trigonal ZrSn₄S₇Se₃ (space group P3m1, trigonal), I replacing Se (I(Se)) (site 1 of 3), substitution level 1/9 by rVV10 (remark: doubtful) -> ΔE_sub -0.2 eV
Mn4Co3Ni (space group I4/mmm) by PBEsol -> elastic stiffness coefficient c13 151.4 GPa, elastic stiffness coefficient c33 309.9 GPa, elastic stiffness coefficient c44 128.1 GPa, highest spin magnetic moment among all atomic sites 2.972 Bohr magnetons, polycrystalline Poisson's ratio ν (Hill average) 0.280, polycrystalline longitudinal sound velocity 6.448 km/s
cubic rubidium hexabromotitanate(IV) (space group Fm3̄m, cubic), neutral missing Rb atom (v(Rb)), 36 atoms/cell by r2SCAN -> highest spin magnetic moment among all atomic sites 0.038 Bohr magnetons
monoclinic CaP₄ (space group P2₁/c, monoclinic), (010) surface plane, 12.9 Å thick by BLYP -> conduction band minimum below the vacuum level 3.4 eV
cubic TaNi₄Cu (space group F4̄3m, cubic), Fe replacing Ni (Fe(Ni)), substitution level 1/16 by SevenNet-0 (machine-learned potential) -> ΔE_sub 0.4 eV
tetragonal CsRbTe (space group P4/nmm, tetragonal), neutral Rb antisite on the Cs site (Rb(Cs)), 24 atoms/cell by RS-DDH -> calculated maximum gap around the Fermi energy 3.578 eV, calculated electronic gap between occupied and empty levels 3.578 eV
LaAlWO6 (space group P312) by HSE06 -> unit-cell parameter a 5.055 angstrom, c 5.184 angstrom, mass per unit volume 6.452 g cm⁻³, average nearest-neighbor distance 1.965 angstrom, shortest interatomic distance 1.903 angstrom
rhombohedral Ti₂InS (space group R3m, rhombohedral), B replacing S (B(S)), substitution level 1/7 by BLYP -> average DOS within approximately ±0.4 eV of the Fermi level 0.724 states/eV per atom